First-principles data

InGaZnO4 (amorphous, low density, 5.53 g/cm³), O atom (bonded to 2 In and 1 Ga; 2.99 Å from the defect) at interstitial H (charge -1; as a hydroxyl; nearest metals Zn at 2.3 Å, In at 2.6 Å, Zn at 2.9 Å, In at 2.9 Å and Ga at 2.9 Å) / r2SCAN (remark: not checked against measurements; a learned potential made the glass; metals trap two of the electrons, and in HSE06 such forms are almost never as stable as charge +1; without the cell's charged background, about 0.2 eV higher per unit of positive charge; with the core hole its sign may differ) / ΔEB(O 1s, initial state) with respect to the pristine-film O average: 0.01 eV / initial-state oxygen 1s core-electron binding energy minus that of the same atom without the defect: -0.26 eV